* Ca4RuIr3Ga2Si2 in Fmm2, #42: PET-MAD-S 1.6 (machine-learned potential) formation enthalpy -0.72 eV atom⁻¹